When a surface Pt atom (bonded to 9 Pt, and to Cl of the adsorbate; level with the adsorbate-free surface's top heavy atom) beside reacted SiHCl3 (split into Cl3Si (on Pt) and H (on Pt)) on bare Pt(111) (coverage 0.94 per nm²) is calculated with r²SCAN+rVV10 (remark: other products may be lower), the shortest bond length Pt-Pt is 2.74 Å, the longest bond length Pt-Pt is 2.83 Å and the bond length Pt-Cl (to the adsorbate) is 2.71 Å. We ran ωB97M-V/SMD//B3LYP-D4 on the NH₄⁺-assisted wet-etch step in which water cleaves the Si-O bond of Si(OSiH₃)₃-OH, a cluster representing SiO₂ (extra explicit waters: 3, etchant: 1 M, mechanism: associative) (remark: this method missed its lab check) and found that its Gibbs energy barrier at 25 °C (largest rise from the reactants or any minimum reached first) is 91.8 kJ/mol, its log10 of the Eyring rate per bond in s⁻¹ (25 °C, 1 mol/L of etchant) is -3.3 and its log10 of the second-order Eyring rate constant per bond in L mol⁻¹ s⁻¹ (25 °C, dilute limit) is -3.3. We ran RPBE-D3//r²SCAN+rVV10 on EtOH adsorbed on bare monoclinic ZrO2(001) (molecular adsorption, coverage 0.93 nm⁻²) (remark: the surface is metastable, as it has a lower form; at best metastable, as a reacted form is lower in r2SCAN+rVV10) and found that its adsorption energy (negative if bound) is -1.29 eV. When a Zn atom (bonded to 4 O; 2.69 Å from the defect) at an O vacancy holding two H (charge 0; as two H on metals; the missing O was bonded to 2 In and 2 Zn; nearest metals Zn at 1.9 Å, In at 2.2 Å, In at 2.5 Å, Zn at 2.7 Å and Zn at 3.6 Å) in a-In-Zn-O (cation ratio In:Zn = 1:5) is calculated with r2SCAN (remark: not checked against measurements; a learned potential made the glass; with the core hole its sign may differ), the initial-state Zn 1s binding-energy shift (relative to its element's mean in the defect-free film) is -0.03 eV and the initial-state Zn 1s binding-energy shift (relative to the same atom without the defect) is -0.02 eV.